First-principles data

cubic Be₃ZnTe₄ (space group P4̄3m), antimony-on-tellurium substitution, substituted fraction x = 1/32; PBEsol+D3(BJ) (remark: doubtful: it includes the strain energy of another functional's geometry); substitution energy: 1.7 eV
Al4NP3 (space group R3m), Sb substituting for P (site 3 of 3), 1 in 12; PET-OMat-S (machine-learned potential); substitution energy: 2.0 eV
thortveitite-type indium disilicate, hafnium-on-indium substitution, substituted fraction x = 1/6; r²SCAN (remark: doubtful); substitution energy: -3.5 eV
monoclinic Ga₃NPAs (space group Cm), sulfur-on-arsenic substitution (site 1 of 2), substituted fraction x = 1/6; r²SCAN+D3(BJ); substitution energy: -0.3 eV